DFT results

[a learned potential, on slabs that it relaxed and DFT didn't] hexagonal La₃BiN (space group P6₃/mmc): mean surface energy of the equilibrium shape, from slabs that a learned potential relaxed and DFT didn't = 0.89 J/m², share of the equilibrium shape on its main form of face, from slabs that a learned potential relaxed and DFT didn't = 47 %, flatness of the equilibrium shape, from slabs that a learned potential relaxed and DFT didn't = 1, elongation of the equilibrium shape, from slabs that a learned potential relaxed and DFT didn't = 1.38, sphericity of the equilibrium shape, from slabs that a learned potential relaxed and DFT didn't = 0.95
[a learned potential, on slabs that it relaxed and DFT didn't] monoclinic Be₈Se₉ (space group C2): mean surface energy of the equilibrium shape, from slabs that a learned potential relaxed and DFT didn't = 0.23 J/m², share of the equilibrium shape on its main form of face, from slabs that a learned potential relaxed and DFT didn't = 78 %, flatness of the equilibrium shape, from slabs that a learned potential relaxed and DFT didn't = 6.96, elongation of the equilibrium shape, from slabs that a learned potential relaxed and DFT didn't = 1.02, sphericity of the equilibrium shape, from slabs that a learned potential relaxed and DFT didn't = 0.51
[a learned potential, on slabs that it relaxed and DFT didn't] chalcopyrite ZnSnP2 (space group I-42d): mean surface energy of the equilibrium shape, from slabs that a learned potential relaxed and DFT didn't = 1.02 J/m², share of the equilibrium shape on its main form of face, from slabs that a learned potential relaxed and DFT didn't = 27 %, flatness of the equilibrium shape, from slabs that a learned potential relaxed and DFT didn't = 1, elongation of the equilibrium shape, from slabs that a learned potential relaxed and DFT didn't = 1.02, sphericity of the equilibrium shape, from slabs that a learned potential relaxed and DFT didn't = 0.97
[a learned potential, on slabs that it relaxed and DFT didn't] tetragonal Fe₅Sb₄ (space group I4/m): mean surface energy of the equilibrium shape, from slabs that a learned potential relaxed and DFT didn't = 0.88 J/m², share of the equilibrium shape on its main form of face, from slabs that a learned potential relaxed and DFT didn't = 55 %, flatness of the equilibrium shape, from slabs that a learned potential relaxed and DFT didn't = 1, elongation of the equilibrium shape, from slabs that a learned potential relaxed and DFT didn't = 1.79, sphericity of the equilibrium shape, from slabs that a learned potential relaxed and DFT didn't = 0.89
[a learned potential, on slabs that it relaxed and DFT didn't] tetragonal BaGa₂Si₄Te₁₂ (space group I422): mean surface energy of the equilibrium shape, from slabs that a learned potential relaxed and DFT didn't = 0.29 J/m², share of the equilibrium shape on its main form of face, from slabs that a learned potential relaxed and DFT didn't = 47 %, flatness of the equilibrium shape, from slabs that a learned potential relaxed and DFT didn't = 1, elongation of the equilibrium shape, from slabs that a learned potential relaxed and DFT didn't = 2.42, sphericity of the equilibrium shape, from slabs that a learned potential relaxed and DFT didn't = 0.84
[a learned potential, on slabs that it relaxed and DFT didn't] WB6O12 (space group R-3): mean surface energy of the equilibrium shape, from slabs that a learned potential relaxed and DFT didn't = 0.55 J/m², share of the equilibrium shape on its main form of face, from slabs that a learned potential relaxed and DFT didn't = 59 %, flatness of the equilibrium shape, from slabs that a learned potential relaxed and DFT didn't = 1.24, elongation of the equilibrium shape, from slabs that a learned potential relaxed and DFT didn't = 1, sphericity of the equilibrium shape, from slabs that a learned potential relaxed and DFT didn't = 0.90
[a learned potential, on slabs that it relaxed and DFT didn't] Li6Ca2Rh6As7 (space group P-6), face: (0 0 1): mean surface energy of the equilibrium shape, from slabs that a learned potential relaxed and DFT didn't = 1.17 J/m², share of the equilibrium shape on its main form of face, from slabs that a learned potential relaxed and DFT didn't = 55 %, flatness of the equilibrium shape, from slabs that a learned potential relaxed and DFT didn't = 1.03, elongation of the equilibrium shape, from slabs that a learned potential relaxed and DFT didn't = 1, sphericity of the equilibrium shape, from slabs that a learned potential relaxed and DFT didn't = 0.96, share of the equilibrium shape on {001}, from slabs that a learned potential relaxed and DFT didn't = 6 %
[a learned potential, on slabs that it relaxed and DFT didn't] tetragonal HgB₁₈As₄P₁₆ (space group P4̄2m): mean surface energy of the equilibrium shape, from slabs that a learned potential relaxed and DFT didn't = 1.40 J/m², share of the equilibrium shape on its main form of face, from slabs that a learned potential relaxed and DFT didn't = 53 %, flatness of the equilibrium shape, from slabs that a learned potential relaxed and DFT didn't = 2.31, elongation of the equilibrium shape, from slabs that a learned potential relaxed and DFT didn't = 1, sphericity of the equilibrium shape, from slabs that a learned potential relaxed and DFT didn't = 0.81
[a learned potential, on slabs that it relaxed and DFT didn't] tetragonal V₅As₄ (space group I4/m): mean surface energy of the equilibrium shape, from slabs that a learned potential relaxed and DFT didn't = 1.42 J/m², share of the equilibrium shape on its main form of face, from slabs that a learned potential relaxed and DFT didn't = 60 %, flatness of the equilibrium shape, from slabs that a learned potential relaxed and DFT didn't = 1, elongation of the equilibrium shape, from slabs that a learned potential relaxed and DFT didn't = 1.63, sphericity of the equilibrium shape, from slabs that a learned potential relaxed and DFT didn't = 0.87
[a learned potential, on slabs that it relaxed and DFT didn't] tetragonal zirconium sesquioxide (Zr₂O₃) (space group P4̄m2): mean surface energy of the equilibrium shape, from slabs that a learned potential relaxed and DFT didn't = 1.95 J/m², share of the equilibrium shape on its main form of face, from slabs that a learned potential relaxed and DFT didn't = 39 %, flatness of the equilibrium shape, from slabs that a learned potential relaxed and DFT didn't = 1.11, elongation of the equilibrium shape, from slabs that a learned potential relaxed and DFT didn't = 1, sphericity of the equilibrium shape, from slabs that a learned potential relaxed and DFT didn't = 0.95
[a learned potential, on slabs that it relaxed and DFT didn't] tetragonal CaCoGe (space group P4/nmm): mean surface energy of the equilibrium shape, from slabs that a learned potential relaxed and DFT didn't = 0.96 J/m², share of the equilibrium shape on its main form of face, from slabs that a learned potential relaxed and DFT didn't = 43 %, flatness of the equilibrium shape, from slabs that a learned potential relaxed and DFT didn't = 1.91, elongation of the equilibrium shape, from slabs that a learned potential relaxed and DFT didn't = 1, sphericity of the equilibrium shape, from slabs that a learned potential relaxed and DFT didn't = 0.86
[a learned potential, on slabs that it relaxed and DFT didn't] 2H-silicon: mean surface energy of the equilibrium shape, from slabs that a learned potential relaxed and DFT didn't = 1.66 J/m², share of the equilibrium shape on its main form of face, from slabs that a learned potential relaxed and DFT didn't = 23 %, flatness of the equilibrium shape, from slabs that a learned potential relaxed and DFT didn't = 1, elongation of the equilibrium shape, from slabs that a learned potential relaxed and DFT didn't = 1.21, sphericity of the equilibrium shape, from slabs that a learned potential relaxed and DFT didn't = 0.98
[a learned potential, on slabs that it relaxed and DFT didn't] monoclinic Nb₃₁Se₄S₄ (space group C2/m): mean surface energy of the equilibrium shape, from slabs that a learned potential relaxed and DFT didn't = 1.16 J/m², share of the equilibrium shape on its main form of face, from slabs that a learned potential relaxed and DFT didn't = 54 %, flatness of the equilibrium shape, from slabs that a learned potential relaxed and DFT didn't = 2.59, elongation of the equilibrium shape, from slabs that a learned potential relaxed and DFT didn't = 1.23, sphericity of the equilibrium shape, from slabs that a learned potential relaxed and DFT didn't = 0.75
[a learned potential, on slabs that it relaxed and DFT didn't] tetragonal Ho₈Mg₅Ni₆ (space group P4/mbm), face: (0 0 1): mean surface energy of the equilibrium shape, from slabs that a learned potential relaxed and DFT didn't = 1.10 J/m², share of the equilibrium shape on its main form of face, from slabs that a learned potential relaxed and DFT didn't = 43 %, flatness of the equilibrium shape, from slabs that a learned potential relaxed and DFT didn't = 1, elongation of the equilibrium shape, from slabs that a learned potential relaxed and DFT didn't = 1.26, sphericity of the equilibrium shape, from slabs that a learned potential relaxed and DFT didn't = 0.94, share of the equilibrium shape on {001}, from slabs that a learned potential relaxed and DFT didn't = 1 %
[a learned potential, on slabs that it relaxed and DFT didn't] LaPt (space group Cmcm), face: (0 1 0): mean surface energy of the equilibrium shape, from slabs that a learned potential relaxed and DFT didn't = 1.20 J/m², share of the equilibrium shape on its main form of face, from slabs that a learned potential relaxed and DFT didn't = 47 %, flatness of the equilibrium shape, from slabs that a learned potential relaxed and DFT didn't = 1.01, elongation of the equilibrium shape, from slabs that a learned potential relaxed and DFT didn't = 1.08, sphericity of the equilibrium shape, from slabs that a learned potential relaxed and DFT didn't = 0.92, share of the equilibrium shape on {010}, from slabs that a learned potential relaxed and DFT didn't = 21 %
[a learned potential, on slabs that it relaxed and DFT didn't] cubic Ru₃Ga₂As₅ (space group I4̄3m): mean surface energy of the equilibrium shape, from slabs that a learned potential relaxed and DFT didn't = 1.45 J/m², share of the equilibrium shape on its main form of face, from slabs that a learned potential relaxed and DFT didn't = 81 %, flatness of the equilibrium shape, from slabs that a learned potential relaxed and DFT didn't = 1, elongation of the equilibrium shape, from slabs that a learned potential relaxed and DFT didn't = 1, sphericity of the equilibrium shape, from slabs that a learned potential relaxed and DFT didn't = 0.97
[a learned potential, on slabs that it relaxed and DFT didn't] monoclinic BaSrMg₂Ta₂N₆ (space group P2/c): mean surface energy of the equilibrium shape, from slabs that a learned potential relaxed and DFT didn't = 1.43 J/m², share of the equilibrium shape on its main form of face, from slabs that a learned potential relaxed and DFT didn't = 20 %, flatness of the equilibrium shape, from slabs that a learned potential relaxed and DFT didn't = 1.3, elongation of the equilibrium shape, from slabs that a learned potential relaxed and DFT didn't = 1.01, sphericity of the equilibrium shape, from slabs that a learned potential relaxed and DFT didn't = 0.94
[a learned potential, on slabs that it relaxed and DFT didn't] orthorhombic ErNiSi (space group Pnma): mean surface energy of the equilibrium shape, from slabs that a learned potential relaxed and DFT didn't = 1.69 J/m², share of the equilibrium shape on its main form of face, from slabs that a learned potential relaxed and DFT didn't = 40 %, flatness of the equilibrium shape, from slabs that a learned potential relaxed and DFT didn't = 1.08, elongation of the equilibrium shape, from slabs that a learned potential relaxed and DFT didn't = 1.19, sphericity of the equilibrium shape, from slabs that a learned potential relaxed and DFT didn't = 0.93
[a learned potential, on slabs that it relaxed and DFT didn't] orthorhombic Sr₅RuO₈ (space group Pbam): mean surface energy of the equilibrium shape, from slabs that a learned potential relaxed and DFT didn't = 0.83 J/m², share of the equilibrium shape on its main form of face, from slabs that a learned potential relaxed and DFT didn't = 43 %, flatness of the equilibrium shape, from slabs that a learned potential relaxed and DFT didn't = 1.14, elongation of the equilibrium shape, from slabs that a learned potential relaxed and DFT didn't = 1.09, sphericity of the equilibrium shape, from slabs that a learned potential relaxed and DFT didn't = 0.89
[a learned potential, on slabs that it relaxed and DFT didn't] monoclinic LiGaGe₃P₄ (space group P2₁/m): mean surface energy of the equilibrium shape, from slabs that a learned potential relaxed and DFT didn't = 0.44 J/m², share of the equilibrium shape on its main form of face, from slabs that a learned potential relaxed and DFT didn't = 44 %, flatness of the equilibrium shape, from slabs that a learned potential relaxed and DFT didn't = 1.64, elongation of the equilibrium shape, from slabs that a learned potential relaxed and DFT didn't = 1.4, sphericity of the equilibrium shape, from slabs that a learned potential relaxed and DFT didn't = 0.79
[a learned potential, on slabs that it relaxed and DFT didn't] orthorhombic CaTi₄Sn₃O₁₂ (space group Pmmn): mean surface energy of the equilibrium shape, from slabs that a learned potential relaxed and DFT didn't = 0.90 J/m², share of the equilibrium shape on its main form of face, from slabs that a learned potential relaxed and DFT didn't = 36 %, flatness of the equilibrium shape, from slabs that a learned potential relaxed and DFT didn't = 1.22, elongation of the equilibrium shape, from slabs that a learned potential relaxed and DFT didn't = 1.09, sphericity of the equilibrium shape, from slabs that a learned potential relaxed and DFT didn't = 0.88
[a learned potential, on slabs that it relaxed and DFT didn't] cubic Sc₁₂AlSe₁₆ (space group I4̄3m), face: (1 0 0): mean surface energy of the equilibrium shape, from slabs that a learned potential relaxed and DFT didn't = 0.63 J/m², share of the equilibrium shape on its main form of face, from slabs that a learned potential relaxed and DFT didn't = 100 %, flatness of the equilibrium shape, from slabs that a learned potential relaxed and DFT didn't = 1, elongation of the equilibrium shape, from slabs that a learned potential relaxed and DFT didn't = 1, sphericity of the equilibrium shape, from slabs that a learned potential relaxed and DFT didn't = 0.81, share of the equilibrium shape on {100}, from slabs that a learned potential relaxed and DFT didn't = 100 %
[a learned potential, on slabs that it relaxed and DFT didn't] V12O19 (space group P2): mean surface energy of the equilibrium shape, from slabs that a learned potential relaxed and DFT didn't = 0.86 J/m², share of the equilibrium shape on its main form of face, from slabs that a learned potential relaxed and DFT didn't = 58 %, flatness of the equilibrium shape, from slabs that a learned potential relaxed and DFT didn't = 2.73, elongation of the equilibrium shape, from slabs that a learned potential relaxed and DFT didn't = 1.01, sphericity of the equilibrium shape, from slabs that a learned potential relaxed and DFT didn't = 0.76
[a learned potential, on slabs that it relaxed and DFT didn't] Gd3Ga5O12 (space group Ia-3d): mean surface energy of the equilibrium shape, from slabs that a learned potential relaxed and DFT didn't = 1.85 J/m², share of the equilibrium shape on its main form of face, from slabs that a learned potential relaxed and DFT didn't = 72 %, flatness of the equilibrium shape, from slabs that a learned potential relaxed and DFT didn't = 1, elongation of the equilibrium shape, from slabs that a learned potential relaxed and DFT didn't = 1, sphericity of the equilibrium shape, from slabs that a learned potential relaxed and DFT didn't = 0.96
[a learned potential, on slabs that it relaxed and DFT didn't] cubic Ni₆Sn₂C (space group Fm3̄m), face: (1 0 0): mean surface energy of the equilibrium shape, from slabs that a learned potential relaxed and DFT didn't = 1.63 J/m², share of the equilibrium shape on its main form of face, from slabs that a learned potential relaxed and DFT didn't = 74 %, flatness of the equilibrium shape, from slabs that a learned potential relaxed and DFT didn't = 1, elongation of the equilibrium shape, from slabs that a learned potential relaxed and DFT didn't = 1, sphericity of the equilibrium shape, from slabs that a learned potential relaxed and DFT didn't = 0.92, share of the equilibrium shape on {100}, from slabs that a learned potential relaxed and DFT didn't = 10 %
[a learned potential, on slabs that it relaxed and DFT didn't] tetragonal Sr₅Tl₃H (space group I4/mcm), face: (0 0 1): mean surface energy of the equilibrium shape, from slabs that a learned potential relaxed and DFT didn't = 0.60 J/m², share of the equilibrium shape on its main form of face, from slabs that a learned potential relaxed and DFT didn't = 34 %, flatness of the equilibrium shape, from slabs that a learned potential relaxed and DFT didn't = 1.11, elongation of the equilibrium shape, from slabs that a learned potential relaxed and DFT didn't = 1, sphericity of the equilibrium shape, from slabs that a learned potential relaxed and DFT didn't = 0.96, share of the equilibrium shape on {001}, from slabs that a learned potential relaxed and DFT didn't = 3 %
[a learned potential, on slabs that it relaxed and DFT didn't] tetragonal Ba₃CrO₅ (space group I4/mcm), face: (0 0 1): mean surface energy of the equilibrium shape, from slabs that a learned potential relaxed and DFT didn't = 0.86 J/m², share of the equilibrium shape on its main form of face, from slabs that a learned potential relaxed and DFT didn't = 54 %, flatness of the equilibrium shape, from slabs that a learned potential relaxed and DFT didn't = 1, elongation of the equilibrium shape, from slabs that a learned potential relaxed and DFT didn't = 1.15, sphericity of the equilibrium shape, from slabs that a learned potential relaxed and DFT didn't = 0.93, share of the equilibrium shape on {001}, from slabs that a learned potential relaxed and DFT didn't = 0.00 %
[a learned potential, on slabs that it relaxed and DFT didn't] tetragonal CaLaAsTe (space group P4/mmm), face: (0 0 1): mean surface energy of the equilibrium shape, from slabs that a learned potential relaxed and DFT didn't = 0.56 J/m², share of the equilibrium shape on its main form of face, from slabs that a learned potential relaxed and DFT didn't = 63 %, flatness of the equilibrium shape, from slabs that a learned potential relaxed and DFT didn't = 1.15, elongation of the equilibrium shape, from slabs that a learned potential relaxed and DFT didn't = 1, sphericity of the equilibrium shape, from slabs that a learned potential relaxed and DFT didn't = 0.80, share of the equilibrium shape on {001}, from slabs that a learned potential relaxed and DFT didn't = 37 %
[a learned potential, on slabs that it relaxed and DFT didn't] trigonal Li₂Mg₃Al₂Te₂Se₅ (space group P3̄m1): mean surface energy of the equilibrium shape, from slabs that a learned potential relaxed and DFT didn't = 0.26 J/m², share of the equilibrium shape on its main form of face, from slabs that a learned potential relaxed and DFT didn't = 70 %, flatness of the equilibrium shape, from slabs that a learned potential relaxed and DFT didn't = 4.05, elongation of the equilibrium shape, from slabs that a learned potential relaxed and DFT didn't = 1, sphericity of the equilibrium shape, from slabs that a learned potential relaxed and DFT didn't = 0.66
[a learned potential, on slabs that it relaxed and DFT didn't] Mg5Zn2NiO8 (space group P4/mmm), face: (0 0 1): mean surface energy of the equilibrium shape, from slabs that a learned potential relaxed and DFT didn't = 1.07 J/m², share of the equilibrium shape on its main form of face, from slabs that a learned potential relaxed and DFT didn't = 65 %, flatness of the equilibrium shape, from slabs that a learned potential relaxed and DFT didn't = 1.08, elongation of the equilibrium shape, from slabs that a learned potential relaxed and DFT didn't = 1, sphericity of the equilibrium shape, from slabs that a learned potential relaxed and DFT didn't = 0.81, share of the equilibrium shape on {001}, from slabs that a learned potential relaxed and DFT didn't = 35 %
[a learned potential, on slabs that it relaxed and DFT didn't] tetragonal BaRuSi (space group P4/nmm): mean surface energy of the equilibrium shape, from slabs that a learned potential relaxed and DFT didn't = 0.50 J/m², share of the equilibrium shape on its main form of face, from slabs that a learned potential relaxed and DFT didn't = 68 %, flatness of the equilibrium shape, from slabs that a learned potential relaxed and DFT didn't = 5.1, elongation of the equilibrium shape, from slabs that a learned potential relaxed and DFT didn't = 1, sphericity of the equilibrium shape, from slabs that a learned potential relaxed and DFT didn't = 0.63
[a learned potential, on slabs that it relaxed and DFT didn't] monoclinic mercuric selenide (HgSe) (space group Pm): mean surface energy of the equilibrium shape, from slabs that a learned potential relaxed and DFT didn't = 0.20 J/m², share of the equilibrium shape on its main form of face, from slabs that a learned potential relaxed and DFT didn't = 55 %, flatness of the equilibrium shape, from slabs that a learned potential relaxed and DFT didn't = 2.34, elongation of the equilibrium shape, from slabs that a learned potential relaxed and DFT didn't = 1.17, sphericity of the equilibrium shape, from slabs that a learned potential relaxed and DFT didn't = 0.78